{"formula": "CCHCH2CCCH2CHC* + O* → CCHCH2CCCHCHC* + OH* on Ir(211)", "xc": "optB88-vdW//rev-vdW-DF2", "remark": "not checked against measurements", "reaction energy for separately adsorbed reactants and products [eV]": -0.36}
{"formula": "the reaction Ru(C2H5)F4* + H* → RuF4* + C2H6* on Al-terminated RuAl(100)", "xc": "rev-vdW-DF2", "remark": "this method puts whole depositions too far uphill", "reaction energy for separately adsorbed reactants and products [eV]": -0.27}
{"formula": "bare TiN(100)", "case": "reaction [C5H7O2]* + WF6 → F* + [C5H7O2]WF5* at a full inhibitor layer of acetylacetone (enol) (bound by Hacac → C5H7O2* + ½ H2; 3.4 per nm²), less one molecule per cell,, 1.78 nm² cell", "xc": "optB88-vdW//r²SCAN+rVV10", "remark": "not checked against measurements; other bonds change too", "energy change of reaction from isolated reactants to adsorbed products [eV]": -2.98}
{"formula": "c-[C(CC)CHCHCHCH]* → CHCHCHCHCCC* on Mo(110)", "xc": "r²SCAN+rVV10//rev-vdW-DF2", "remark": "not checked against measurements", "reaction energy for separately adsorbed reactants and products [eV]": -0.21}